Computed values

LiCaAuGe (space group F-43m)
functional: DFT (PBEsol)
magnetic moment: 0.0 μB per atom